Computed values

intermetallic NbPt2Al3 [Pmc21] was studied in PET-OMat-S (machine-learned potential), where its formation enthalpy equals -0.66 eV per atom. ordered SnS1.5Se0.5 [Imm2] was studied in PBEsol, where its volume equals 23.9 Å^3/atom. lithium tantalum niobium oxide (Li2TaNbO6) [R3] ((0001) in-plane biaxial strain of -1.6%) was studied in LDA, where its calculated band gap equals 3.51 eV. CuAu-ordered InGaP2 [P-4m2] (+2% biaxial strain in the (001) plane, other dimensions held) was studied in PBE, where its avg. NN distance r_NN equals 2.483 Å, its minimum distance from P to its nearest neighbors equals 2.450 Å and its longest P–neighbour distance in the first coordination sphere equals 2.584 Å. Within rev-vdW-DF2, ordered ReS1.5Se0.5 [Pm] is found to have a density of states within about 0.4 eV of the Fermi energy of 0.299 states/eV per atom. When Sn (I41/amd) is measured, the Young's modulus is 54.3 GPa (polycrystal, 291 K, cast, static or longitudinal vibrations). When Sn (β (tetragonal), I41/amd) is measured, the shear modulus is 20.6 GPa. Within PET-OMAD-S (machine-learned potential), simple hexagonal Sn is found to have a Hill shear modulus of 27.82 GPa, a polycrystalline Young's modulus (Hill) of 71.44 GPa, a single-crystal elastic constant C11 of 108.4 GPa, a single-crystal elastic constant C12 of 65.91 GPa, a single-crystal elastic constant C13 of -3.80 GPa and a single-crystal elastic constant C33 of 162.8 GPa. Sc5InN6 [C2/m] (+1% biaxial strain in the (100) plane) was studied in PET-OMat-S (machine-learned potential), where its ΔE vs. the undeformed cell equals 2.958 meV per atom and its average of the two in-plane principal stresses (tension taken as positive) equals 4.005 GPa. lutetium gold germanide (LuAuGe) [P63mc] was studied in PW91, where its formation enthalpy equals -0.74 eV per atom. Within LAK, In2PAs [Ima2] (remark: doubtful: it includes the strain energy of another functional's geometry) is found to have a formation enthalpy of -0.45 eV per atom. YAlTaNbO8 [P2] (+1% uniaxial strain along [010]) was studied in PBE, where its volume equals 11.8 Å^3/atom. Within LDA, scandium indium gallium oxide (ScIn2GaO6) [R3] ((0001) in-plane biaxial strain of -2%) is found to have an electron effective mass m* of 0.29 m0. Within PBEsol, delta-Ni2Si (uniaxial [001] strain of -0.5%) is found to have a longest Ni–neighbour distance in the first coordination sphere of 2.672 Å and a mean strain normal to the load axis of 0.178 %. Within rVV10, Ga2CCl2 [P-3m1] is found to have a bulk modulus B of 48 GPa. Within HSE06@PBE, HfZrSnS6 [P3m1] (+2.25% biaxial strain in the (0001) plane) is found to have a calculated min. direct gap of 2.526 eV. Within PBEsol, NiTe [P63/mmc] (on the lattice of TiTe) is found to have a magnetic moment per atom of 0.00 μB per atom. Within PBEsol, strontium silicide (SrSi2) [P6/mmm] is found to have a frequency of the lowest Γ-point optical mode (negative values denote imaginary frequencies) of 14.46 cm^-1.